Computed values

Within r2SCAN+rVV10, the Ru_6 cluster on α-Al2O3(0001) hydroxylated with 15.3 bridging OH per nm² (lowest-energy 3D or upright configuration) is found to have a shortest intracluster Ru–Ru distance of 2.23 Å, a shortest distance to a surface O atom of 2.19 Å, a cluster net charge from Bader analysis of 0.00 e, a Σm_Hirshfeld over the cluster atoms (spin only) of 3.8 μ_B and a cluster/support interaction energy with the isolated cluster kept at its adsorbed geometry (positive for attraction) of 3.19 eV.
*CH3C(C)C(CH)CH3 → *CH3C(C)C(C)CH3 + *H over Ru(10-11) was studied in rev-vdW-DF2 (remark: not checked against measurements), where its Δ_rE for separately adsorbed species equals -0.52 eV.
A C atom (in C4H12N2Si; bonded to 3 H and N; one of 3 alike) of the adsorbed product of the step O-SiH(NMe2)2* + H → O-SiH(NMe2)(NMeCH2)* + H2 (earlier: SiH(NMe2)3 binds at O-H and loses NMe2 as HNMe2) on α-cristobalite SiO2(101) with 4.9 single silanols per nm² (coverage 0.61 per nm²) was studied in HSE06 ΔSCF on r2SCAN+rVV10 geometries (remark: its lab check passed, but had no case like this; the product may have lower forms), where its E_B(C 1s) (adsorbate-free surface E_vac = 0, calibrated to one experimental line) equals 291.27 eV.
the gas-phase dissociation RhF(CO)3 → Rh(CO)3 + F was studied in ωB97M-V//ωB97X-D3(BJ) (remark: not checked against measurements), where its bond dissociation energy D_0 equals 4.32 eV.
Within r2SCAN+rVV10, zinc blende AlN with Ga on 50% of the cation sites (stress-free, one quasi-random Al24Ga24N48 cell) is found to have a mean net Bader charge of Al of 2.49 e, a mean net Bader charge of Ga of 1.64 e and a mean net Bader charge of N of -2.07 e.
Within optB88-vdW//rev-vdW-DF2, TiCl3* ⟶ TiCl2* + Cl* at the Al-terminated (110) facet of γ-phase TiAl (remark: this method puts whole depositions too far uphill) is found to have a Δ_rE for separately adsorbed species of 0.33 eV.
Within r2SCAN+rVV10, a free-standing (010) film of 2 cation layers cut from polar orthorhombic (Pca21) ZrO2 (polar axis c, with 2 × (O replaced by 2 F) on each face per 27 Å² cell) (remark: not checked against measurements) is found to have an E_rel of the parent crystal (reference: bulk monoclinic P21/c) of 34.8 meV per cation.
O-site N in α-quartz germanium(IV) oxide (#152) (charge +1, spin 1, about C1 symmetry, nucleus: O with 2 Ge at 1.73 to 1.76 Å, 2.65 Å from the atom with the most spin) was studied in r2SCAN on HSE06 geometries (remark: a lower, rearranged state exists; in a test radical the isotropic part was over 25% off the all-electron value), where its ¹⁷O isotropic hyperfine coupling constant equals -11.5 MHz and its anisotropic ¹⁷O hyperfine coupling constant b (A∥ = a + 2b) equals -3.89 MHz.
the reaction NHNH* → NHN* + H* on N/Ti-terminated TiN(100) was studied in harmonic transition-state theory on r2SCAN+rVV10//rev-vdW-DF2 (remark: the same calculation in rev-vdW-DF2 missed its lab check on barriers), where its log10 of the forward rate constant in s⁻¹ at 200 °C equals -1.9, its log10 of the forward rate constant in s⁻¹ at 300 °C equals 0.6, its log10 of the forward rate constant in s⁻¹ at 400 °C equals 2.5, its log10 of the reverse reaction rate per site in s⁻¹ at unit coverages and 300 °C equals 6.4 and its log10 of the reaction probability per gas-surface collision at 300 °C equals 0.0.
indium monophosphide (#216) (under equibiaxial tensile strain in the (110) plane, relaxed along the normal) was studied in r²SCAN, where its bond distance r_In–P (bond with the largest elongation, ε_biaxial = 10%) equals 2.771 Å, its bond distance r_In–P (bond with the largest elongation, ε_biaxial = 12%) equals 2.826 Å, its bond distance r_In–P (bond with the largest elongation, ε_biaxial = 14%) equals 2.885 Å, its bond distance r_In–P (bond with the largest elongation, ε_biaxial = 16%) equals 2.948 Å, its bond distance r_In–P (bond with the largest elongation, ε_biaxial = 18%) equals 3.016 Å and its bond distance r_In–P (bond with the largest elongation, ε_biaxial = 20%) equals 3.088 Å.
Within scalar-relativistic r2SCAN, a free pair of neutral calcium and scandium atoms (lowest electronic state identified) is found to have a highest occupied orbital eigenvalue ε_H at 1.1 Å of -3.80 eV, a highest occupied orbital eigenvalue ε_H at 1.2 Å of -3.16 eV, a highest occupied orbital eigenvalue ε_H at 1.3 Å of -2.68 eV, a highest occupied orbital eigenvalue ε_H at 1.4 Å of -2.37 eV, a highest occupied orbital eigenvalue ε_H at 1.5 Å of -2.17 eV and a highest occupied orbital eigenvalue ε_H at 1.6 Å of -2.07 eV.
Within r2SCAN+rVV10, the clean Ta-terminated θ-TaN(0001) surface with an adsorbed Pd_6 cluster (lowest total energy among the structures sampled, no cluster-surface reaction) (remark: this method missed its lab check; a larger cell may hold a lower, longer shape; the program warned about an electronic state; the slab's magnetism may be an artefact; this method wrongly makes the bulk metal magnetic) is found to have an energy per metal atom referenced to the bulk phase of the metal of -1.01 eV.
An O atom (of a hydroxyl; neighbours Zn at 2.00 Å (which has 5 O), Zn at 2.07 Å (4 O), In at 2.16 Å (6 O); H at 0.994 Å; 0.99 Å from the defect) at interstitial H (charge +1; as a hydroxyl; nearest metals Zn at 2.3 Å, Zn at 2.4 Å, Zn at 2.5 Å, In at 2.5 Å and In at 2.7 Å) in InGaZnO4 (amorphous) was studied in LAK ΔSCF on r2SCAN geometries (remark: a learned potential made the glass; without the cell's charged background, about 0.2 eV higher per unit of positive charge), where its O 1s core-level binding energy shift relative to the O average in the defect-free film equals 1.24 eV.
gaseous Nb(NtBu)Br (name: bromo(tert-butylimido)niobium) was studied in binary-encounter-Bethe (BEB) theory on Hartree-Fock orbitals with an ωB97M-V threshold (remark: not checked against measurements; Hartree-Fock's electronic state may differ from DFT's), where its total ionisation cross section σ_ion for 8 eV electrons equals 0.186 Å², its total ionisation cross section σ_ion for 10 eV electrons equals 0.634 Å², its total ionisation cross section σ_ion for 12 eV electrons equals 1.64 Å², its total ionisation cross section σ_ion for 15 eV electrons equals 4.22 Å², its total ionisation cross section σ_ion for 20 eV electrons equals 9.13 Å² and its total ionisation cross section σ_ion for 30 eV electrons equals 15.6 Å².
solid-phase Fe(C5H5)2 (P21/c phase, molecular solid, 2 formula units in each primitive cell) was studied in r2SCAN+rVV10//rev-vdW-DF2 (remark: the same calculation in rev-vdW-DF2 missed its lab check on differences between like compounds), where its sublimation energy excluding zero-point and thermal contributions equals 81.7 kJ mol⁻¹ and its Δ_subH at 298 K equals 76.4 kJ mol⁻¹.
Within DD-PBE0 on HSE06 geometries, O-site N next to a missing Ga atom in monoclinic gallium sesquioxide (charge -1, spin 1/2, on the Ga site with 4 O at a mean 1.84 Å and the O site with 3 Ga at a mean 1.87 Å, about C1 symmetry, nucleus: Ga with 5 O at 1.89 to 2.05 Å, 3.69 Å from the atom with the most spin) (remark: this charge is never the stable one) is found to have a ⁶⁹Ga quadrupole coupling constant of 23.0 MHz and a site spin magnetisation (Voronoi-cell integration) of 0.006 electrons.
Within ωB97M-V/SMD//B3LYP-D4 with no outer waters, aqueous [TaO(OH)4(H2O)]⁻ (distorted octahedral, singlet) is found to have a net atomic charge of tantalum from intrinsic atomic orbitals of 1.88 e, a q_IAO(H2O ligand) of 0.10 e, a mean IAO charge of the hydroxo ligands of -0.53 e, a net charge on the oxo O atom from IAO population analysis of -0.88 e and an IAO partial charge of the most positively charged hydrogen atom of 0.424 e.
a missing oxygen atom near the interface of o-Hf0.5Zr0.5O2(100) on a-SiO2 (in orthorhombic Hf0.5Zr0.5O2, 4.5 Å from interface 2, at a mixed 1Hf/2Zr coordinated site) was studied in r²SCAN (remark: one site in one model; a metastable level in HSE06; the same calculation in HSE06 missed its lab check), where its ε(0/-1) − E_VBM (orthorhombic Hf0.5Zr0.5O2) equals 4.24 eV and its ε(-1/-2) − E_VBM (orthorhombic Hf0.5Zr0.5O2) equals 4.30 eV.
the gas-phase protolysis MoCl5 + (CH3)2NNH2 → Mo(CH3N(CH3)NH)Cl4 + HCl was studied in ωB97X-D3(BJ), where its length of the first reactant's molybdenum–chlorine bond undergoing reaction equals 2.28 Å, its Mayer bond index for the Mo-Cl bond that reacts in the first reactant equals 1.13, its q_Hirshfeld(Mo) in the first reactant equals 0.65 e, its length of the reacting H–N bond in the second reactant equals 1.01 Å and its Mayer's bond order for the reacting hydrogen-nitrogen bond in the second-listed reactant equals 0.99.
an isolated pair of neutral Y and Sb atoms (lowest electronic state found, relative to the separate atoms) was studied in scalar-relativistic PBE0 (remark: not checked against measurements), where its interaction potential at an internuclear distance of 0.3 Å equals 11584.5 eV, its interaction potential at an internuclear distance of 0.35 Å equals 7953.5 eV, its interaction potential at an internuclear distance of 0.4 Å equals 5477.7 eV, its interaction potential at an internuclear distance of 0.45 Å equals 3896.3 eV, its interaction potential at an internuclear distance of 0.5 Å equals 2874.1 eV and its interaction potential at an internuclear distance of 0.6 Å equals 1667.5 eV.
A primary Al recoil in aluminium nitride (#186) (WZ, PKA coordinated by 4 N, 192 atoms, 0 K, [-0.51 0.89 -0.38 -1] recoil, 42° to a PKA→bonded neighbor vector, impact parameter b = 0.5 Å for N 4.3 Å downrange, single run, E_PKA = 51.4 eV) was studied in PBEsol on r2SCAN geometries (remark: not checked against measurements), where its highest potential energy of any trajectory frame, referenced to the ideal crystal equals 34.23 eV.
an O vacancy near the interface of monoclinic HfO2(001) on amorphous SiO2 (1.5 Å into the monoclinic HfO2 from interface 1, total charge +1, reaction: H in the O vacancy → the vacancy + H on a nearby anion) was studied in HSE06 (remark: one path at one site in one model; not checked against measurements), where its E_a,fwd equals 2.37 eV, its energy of the transition state relative to the final state equals 0.57 eV and its energy of reaction (final minus initial state) equals 1.79 eV.
Within HSE06, N-site H in beta-trisilicon tetranitride (N 2c site on the threefold axis, +2 charge state) (remark: its small supercell probably lowers the symmetry; rough, as a distortion around the defect is nearly unstable) is found to have a bond-stretching force constant k between H and its nearest Si neighbor of -0.6 eV/Å², a k_stretch(H–Si) for the 2nd closest Si atom to H of -1.0 eV/Å² and a k_stretch(H–Si) for the 3rd nearest Si of -0.8 eV/Å².
aluminium (#225) (under equibiaxial tensile strain in the (110) plane, relaxed along the normal) was studied in r²SCAN, where its Al–Al distance for the most elongated neighbor pair under 0% biaxial strain equals 2.820 Å, its Al–Al distance for the most elongated neighbor pair under 0.8% biaxial strain equals 2.843 Å, its Al–Al distance for the most elongated neighbor pair under 2% biaxial strain equals 2.876 Å, its Al–Al distance for the most elongated neighbor pair under 4% biaxial strain equals 2.933 Å, its Al–Al distance for the most elongated neighbor pair under 6% biaxial strain equals 2.989 Å and its Al–Al distance for the most elongated neighbor pair under 8% biaxial strain equals 3.046 Å.
Within transition-state theory on r2SCAN+rVV10, the reaction C4H12NOSi* + H2 → C4H13NOSi + H* at a full inhibitor layer of bis(dimethylamino)dimethylsilane (bound by SiMe2(NMe2)2 + H* → SiC4H12N* + C2H7N; 1.4 per nm²) on Cu2O(100) with bridging OH at an areal density of 5.6/nm², standing in for copper's native oxide (cell footprint 1.43 nm², gas pressure set to 10 Pa) (remark: this method missed its lab check on layers' densities and losses) is found to have an Arrhenius activation energy E_a with the adsorbed state as initial state, T = 250 °C of 0.88 eV, a log10 of the attempt frequency for reaction from the adsorbed state in s⁻¹ at 250 °C of 10.8, a log k (base 10, k in s⁻¹) for the surface reaction from the adsorbed state at 250 °C of 2.3, a log10 of the back-reaction rate constant in s⁻¹ at 250 °C of 12.5 and a log10 of the probability of reaction per gas-surface collision at 250 °C of -11.1.
W at the Mo(110)/TiN(111) coincidence interface with Ti-terminated TiN (one solute atom per 0.98 nm², with TiN strained 0.2% and -2.7% to fit a 14:13 surface-cell match at 0.8° rotation) was studied in PBEsol (remark: the same calculation in r2SCAN missed its lab check; an idealized interface, with no sites tried inside the TiN), where its Rice-Wang ΔW_sep per solute, solute retained on the cleaved Mo surface (< 0 embrittling) equals 0.01 eV.
2-atom Mo nanocluster on adsorbate-free beta-Mo2N(001) (lowest total energy among the structures sampled, no cluster-surface reaction) was studied in PBEsol (remark: the same calculation in r2SCAN+rVV10 missed its lab check; rests on an intact structure that is metastable against reacting with the surface), where its energy gain per atom on clustering of isolated adatoms (positive if clustering is favourable) equals 0.29 eV, its adatom detachment energy (one atom, final state an isolated adatom) equals 0.59 eV, its energy per metal atom referenced to the bulk phase of the metal equals 1.96 eV and its cohesive energy per atom of the adsorbed cluster, including its bonding to the surface, vs. free atoms (positive = bound) equals 5.16 eV.
Within r2SCAN with HSE06 band edges + a hydrogenic model with r2SCAN's band mass, Sc on C's site in 3C-SiC (F-43m) (remark: less sure for a partly filled d or f shell; this method missed its lab check) is found to have a (+1/0) thermodynamic transition level above the valence band edge of 2.19 eV and a (+1/0) thermodynamic transition level below the conduction band edge of 0.04 eV.
Within B3LYP-D4/C-PCM with no outer waters, aqueous [Al(C7H4O3)(H2O)4]⁺ (octahedral, singlet, ligand bound by 1 carboxyl O and 1 phenolic O; ligand, in any protonation state: salicylate) is found to have an O–H bond length for the most positively charged H of 0.973 Å, a vibrational ZPE of 524.0 kJ mol⁻¹ and a CN(Al) of 6.
the gas-phase reaction SiBr2I2 → SiBr2 + I2 was studied in ωB97M-V//PBE0-D3(BJ) in PySCF (remark: not checked against measurements), where its reaction enthalpy at 298 K equals 273.4 kJ mol⁻¹.
Within r²SCAN, an added oxygen atom in amorphous Ti35Si22N43 (in one cell, at the most stable site, with nearby atoms Si 1.66, Ti 2.04, Ti 2.12, Ti 2.20 Å away) (remark: a learned potential made the glass) is found to have a lowest of the three O vibrational frequencies with host atoms fixed of 419 cm^-1, a partial-Hessian vibrational frequency (only the O atom displaced, middle of three modes) of 428 cm^-1 and a highest of the three O vibrational frequencies with host atoms fixed of 735 cm^-1.
a Si DB (back bonds: 2 Ge, 1 O) near the HfO2/SiO2/Si0.75Ge0.25(001) interface (Si0.75Ge0.25 pseudomorphic to Si) (0.4 Å into the Si0.75Ge0.25 from interface 4, the lower (001) face of Si0.75Ge0.25 against SiO2, total charge 0, reaction: Si-H + HF → Si-F + H2) was studied in HISS (remark: one path at one site in one model; the molecule starts bonded to another atom; an end point may not be fully relaxed; the products have a lower arrangement; not checked against measurements), where its energy of reaction (final minus initial state) equals -0.72 eV.